Computed values

Crystal & Space group & Method & Remark & Result \\
\hline
Rh3In4 intermetallic & Cmmm & PET-OMAD-S (machine-learned potential) & - & isotropic shear modulus μ (Hill approximation) 52.07 GPa; Young's modulus (Voigt–Reuss–Hill average) 138.1 GPa; ν_VRH 0.327; polycrystalline longitudinal elastic wave velocity vl 4.483 km/s; polycrystalline shear wave velocity 2.275 km/s; elastic Debye temperature θD 289.1 K \\
barium copper zinc oxide Ba2CuZnO4 & P4/mmm & SevenNet-l3i5 (machine-learned potential) & - & isotropic shear modulus μ (Hill approximation) 27.90 GPa; Young's modulus (Voigt–Reuss–Hill average) 72.18 GPa; elastic modulus C11 117.2 GPa; elastic modulus C12 43.06 GPa; elastic modulus C13 27.73 GPa; elastic modulus C33 98.08 GPa \\
Mg4AsSe2Cl & I4/mmm & PET-OMAD-S (machine-learned potential) & - & isotropic shear modulus μ (Hill approximation) 33.85 GPa; Young's modulus (Voigt–Reuss–Hill average) 83.83 GPa; elastic modulus C11 117.1 GPa; elastic modulus C12 39.66 GPa; elastic modulus C13 30.88 GPa; elastic modulus C33 65.46 GPa \\
SrCaAl2Si2O8F2 & C2 & PBEsol & - & isotropic shear modulus μ (Hill approximation) 67.89 GPa; Young's modulus (Voigt–Reuss–Hill average) 173.8 GPa; frequency of the highest optical mode at Γ in the computed cell 939.4 cm⁻¹; mixing energy relative to CaAlSiO4F and SrAlSiO4F in the C2/c structure 0.925 meV/atom; ν_VRH 0.280; polycrystalline longitudinal elastic wave velocity vl 7.670 km/s \\
ZnCd3Sb4P4 & P1 & PBEsol & - & isotropic shear modulus μ (Hill approximation) 21.33 GPa; Young's modulus (Voigt–Reuss–Hill average) 54.39 GPa; frequency of the highest optical mode at Γ in the computed cell 418.0 cm⁻¹; mixing energy relative to CdSbP and ZnSbP in the C2 structure -0.153 meV/atom; ν_VRH 0.275; polycrystalline longitudinal elastic wave velocity vl 3.476 km/s \\
MgZn3S2Te2 & Amm2 & PET-OMAD-S (machine-learned potential) & - & isotropic shear modulus μ (Hill approximation) 23.81 GPa; Young's modulus (Voigt–Reuss–Hill average) 62.36 GPa; ν_VRH 0.310; polycrystalline longitudinal elastic wave velocity vl 4.327 km/s; polycrystalline shear wave velocity 2.272 km/s; elastic Debye temperature θD 261.2 K \\
yttrium cobalt zinc carbide Y2CoZnC & P4/mmm & PET-OMat-S (machine-learned potential) & - & isotropic shear modulus μ (Hill approximation) 55.29 GPa; Young's modulus (Voigt–Reuss–Hill average) 140.4 GPa; elastic modulus C11 201.7 GPa; elastic modulus C12 25.58 GPa; elastic modulus C13 42.89 GPa; elastic modulus C33 311.1 GPa \\
Ta2VFeCo2 intermetallic & C2/m & PET-OMat-S (machine-learned potential) & - & isotropic shear modulus μ (Hill approximation) 89.32 GPa; Young's modulus (Voigt–Reuss–Hill average) 233.6 GPa; frequency of the highest optical mode at Γ in the computed cell 342.4 cm⁻¹; mixing energy relative to Ta2VFe3 and Ta2VCo3 in the R-3m structure -0.746 meV/atom; ν_VRH 0.308; polycrystalline longitudinal elastic wave velocity vl 5.122 km/s \\
CdZn4S4Se & R3m & Stillinger-Weber (force field) & - & isotropic shear modulus μ (Hill approximation) 30.77 GPa; Young's modulus (Voigt–Reuss–Hill average) 82.11 GPa; elastic modulus C11 128.2 GPa; elastic modulus C12 61.65 GPa; elastic modulus C13 58.28 GPa; elastic modulus C33 129.7 GPa \\
iron gallium antimonide Fe3GaSb2 & P6/mmm & MACE-MPA-0 (machine-learned potential) & - & isotropic shear modulus μ (Hill approximation) 57.64 GPa; Young's modulus (Voigt–Reuss–Hill average) 146.7 GPa; elastic modulus C11 174.6 GPa; elastic modulus C12 84.14 GPa; elastic modulus C13 54.69 GPa; elastic modulus C33 233.9 GPa \\
MgGaAlS3Te & P1 & PBEsol & - & isotropic shear modulus μ (Hill approximation) 19.17 GPa; Young's modulus (Voigt–Reuss–Hill average) 49.27 GPa; frequency of the highest optical mode at Γ in the computed cell 430.5 cm⁻¹; ν_VRH 0.285; polycrystalline longitudinal elastic wave velocity vl 4.340 km/s; polycrystalline shear wave velocity 2.380 km/s \\
MoRh2 & Immm & MACE-MPA-0 (machine-learned potential) & - & isotropic shear modulus μ (Hill approximation) 126.2 GPa; Young's modulus (Voigt–Reuss–Hill average) 325.6 GPa; ν_VRH 0.290; polycrystalline longitudinal elastic wave velocity vl 6.113 km/s; polycrystalline shear wave velocity 3.324 km/s; elastic Debye temperature θD 451.4 K \\
scandium hafnium boride ScHf2B6 & P6/mmm & PET-OMat-S (machine-learned potential) & - & isotropic shear modulus μ (Hill approximation) 233.4 GPa; Young's modulus (Voigt–Reuss–Hill average) 517.6 GPa; elastic modulus C11 562.0 GPa; elastic modulus C12 36.88 GPa; elastic modulus C13 92.91 GPa; elastic modulus C33 422.5 GPa \\
hafnium zirconium nickel antimonide Hf2ZrNi4Sb4 & I-42m & PET-OMat-S (machine-learned potential) & - & isotropic shear modulus μ (Hill approximation) 56.63 GPa; Young's modulus (Voigt–Reuss–Hill average) 144.0 GPa; elastic modulus C11 191.0 GPa; elastic modulus C12 60.33 GPa; elastic modulus C13 63.59 GPa; elastic modulus C33 188.5 GPa \\
Co3NiCu8 intermetallic & P-3m1 & PET-OMat-S (machine-learned potential) & - & isotropic shear modulus μ (Hill approximation) 63.54 GPa; Young's modulus (Voigt–Reuss–Hill average) 168.1 GPa; elastic modulus C11 274.6 GPa; elastic modulus C12 120.4 GPa; elastic modulus C13 88.33 GPa; elastic modulus C33 278.3 GPa \\
Lu2SbO2 & I4/mmm & MACE-MPA-0 (machine-learned potential) & - & isotropic shear modulus μ (Hill approximation) 38.89 GPa; Young's modulus (Voigt–Reuss–Hill average) 102.6 GPa; elastic modulus C11 143.9 GPa; elastic modulus C12 71.21 GPa; elastic modulus C13 53.53 GPa; elastic modulus C33 213.1 GPa \\
SrCaO2 & I41/amd & PBEsol & - & isotropic shear modulus μ (Hill approximation) 67.31 GPa; Young's modulus (Voigt–Reuss–Hill average) 165.9 GPa; elastic modulus C11 200.2 GPa; elastic modulus C12 51.33 GPa; elastic modulus C13 53.98 GPa \\
sodium yttrium bismuth telluride Na2YBiTe4 & P2/m & PBEsol & - & isotropic shear modulus μ (Hill approximation) 17.86 GPa; Young's modulus (Voigt–Reuss–Hill average) 44.89 GPa; ν_VRH 0.257; polycrystalline longitudinal elastic wave velocity vl 3.109 km/s; polycrystalline shear wave velocity 1.779 km/s \\
Cd2PbSe2S2 & Fmm2 & PBEsol & - & isotropic shear modulus μ (Hill approximation) 12.25 GPa; Young's modulus (Voigt–Reuss–Hill average) 31.33 GPa; ν_VRH 0.279; polycrystalline longitudinal elastic wave velocity vl 2.657 km/s; polycrystalline shear wave velocity 1.470 km/s \\
MgAg2GeSSe3 & Cm & PBEsol & - & isotropic shear modulus μ (Hill approximation) 14.78 GPa; Young's modulus (Voigt–Reuss–Hill average) 40.78 GPa; ν_VRH 0.380; polycrystalline longitudinal elastic wave velocity vl 3.918 km/s; polycrystalline shear wave velocity 1.727 km/s \\
BaIrSiO6 & P312 & HSE06 & - & isotropic shear modulus μ (Hill approximation) 51.00 GPa; Young's modulus (Voigt–Reuss–Hill average) 133.8 GPa; elastic modulus C11 246.9 GPa; elastic modulus C12 114.5 GPa; elastic modulus C13 60.17 GPa; elastic modulus C33 152.4 GPa \\
barium iron carbide BaFe2C2 & I4/mmm & MACE-MPA-0 (machine-learned potential) & - & isotropic shear modulus μ (Hill approximation) 54.51 GPa; Young's modulus (Voigt–Reuss–Hill average) 141.1 GPa; elastic modulus C11 251.6 GPa; elastic modulus C12 65.86 GPa; elastic modulus C13 47.53 GPa; elastic modulus C33 207.9 GPa \\
Rb2ZrI6 & Fm-3m & PBEsol & - & isotropic shear modulus μ (Hill approximation) 5.67 GPa; Young's modulus (Voigt–Reuss–Hill average) 14.64 GPa; elastic modulus C11 16.60 GPa; elastic modulus C12 9.27 GPa; elastic modulus C44 7.59 GPa \\
barium tin telluride BaSnTe2 & R-3m & PBEsol & - & isotropic shear modulus μ (Hill approximation) 20.11 GPa; Young's modulus (Voigt–Reuss–Hill average) 51.32 GPa; elastic modulus C11 61.55 GPa; elastic modulus C12 17.57 GPa; elastic modulus C13 32.26 GPa \\
Hg4S3Te & Pmn2_1 & PET-OMat-S (machine-learned potential) & - & isotropic shear modulus μ (Hill approximation) 13.56 GPa; Young's modulus (Voigt–Reuss–Hill average) 36.91 GPa; ν_VRH 0.361; polycrystalline longitudinal elastic wave velocity vl 2.927 km/s; polycrystalline shear wave velocity 1.365 km/s; elastic Debye temperature θD 148.5 K \\
Mg2CdZnSe4 & Pmm2 & PET-MAD-S 1.6 (machine-learned potential) & - & isotropic shear modulus μ (Hill approximation) 19.61 GPa; Young's modulus (Voigt–Reuss–Hill average) 52.10 GPa; frequency of the highest optical mode at Γ in the computed cell 296.7 cm⁻¹; ν_VRH 0.328; polycrystalline longitudinal elastic wave velocity vl 4.204 km/s; polycrystalline shear wave velocity 2.125 km/s \\
tantalum cobalt phosphide Ta2CoP & Amm2 & SevenNet-0 (machine-learned potential) & doubtful: it relaxed to a cell whose proportions differ from the given one's by over 8% & isotropic shear modulus μ (Hill approximation) 41.97 GPa; Young's modulus (Voigt–Reuss–Hill average) 118.2 GPa; ν_VRH 0.408; polycrystalline longitudinal elastic wave velocity vl 4.554 km/s; polycrystalline shear wave velocity 1.793 km/s; elastic Debye temperature θD 248.9 K \\
lutetium indium tantalum oxide LuInTa2O8 & Cm & SevenNet-0 (machine-learned potential) & - & isotropic shear modulus μ (Hill approximation) 42.35 GPa; Young's modulus (Voigt–Reuss–Hill average) 116.2 GPa; ν_VRH 0.372; polycrystalline longitudinal elastic wave velocity vl 5.348 km/s; polycrystalline shear wave velocity 2.414 km/s; elastic Debye temperature θD 329.8 K \\
ZnCN2 & R-3m & PET-OMAD-S (machine-learned potential) & - & isotropic shear modulus μ (Hill approximation) 28.19 GPa; Young's modulus (Voigt–Reuss–Hill average) 78.32 GPa; elastic modulus C11 149.0 GPa; elastic modulus C12 68.32 GPa; elastic modulus C13 83.25 GPa; elastic modulus C33 390.2 GPa \\
ScSb3Se2Te4 & Pm & SevenNet-0+D3(BJ) (machine-learned potential) & - & isotropic shear modulus μ (Hill approximation) 9.14 GPa; Young's modulus (Voigt–Reuss–Hill average) 25.20 GPa; ν_VRH 0.378 \\
Co2PdPtNi8 intermetallic & C2/m & EAM (force field) & - & isotropic shear modulus μ (Hill approximation) 70.02 GPa; Young's modulus (Voigt–Reuss–Hill average) 186.8 GPa; frequency of the highest optical mode at Γ in the computed cell 305.6 cm⁻¹; mixing energy relative to CoPdNi4 and CoPtNi4 in the Cmmm structure 4.328 meV/atom; ν_VRH 0.334; polycrystalline longitudinal elastic wave velocity vl 5.117 km/s \\
NiAu7 intermetallic & Fm-3m & EAM (force field) & - & isotropic shear modulus μ (Hill approximation) 33.38 GPa; Young's modulus (Voigt–Reuss–Hill average) 93.97 GPa; elastic modulus C11 193.3 GPa; elastic modulus C12 157.1 GPa; elastic modulus C44 50.29 GPa; ν_VRH 0.407 \\